Computed values

rhombohedral AgGaOS (space group R3m) | MACE-MPA-0 (machine-learned potential) | formation energy: -0.6 eV per atom
monoclinic potassium hexachlorostannate(IV) | PET-OMAD-S (machine-learned potential) | formation energy: -1.5 eV per atom; vs measured: K2SnCl6 (Fm-3m): formation enthalpy -1518 kJ/mol (single crystal, 298 K)
rhombohedral Hf3Zr2CN4 (space group R3m) | TPSS (remark: doubtful: it includes the strain energy of another functional's geometry) | formation energy: -1.7 eV per atom
NiCuSe2S2 (space group P2/m) | GGA-PBEsol | formation energy: -0.2 eV per atom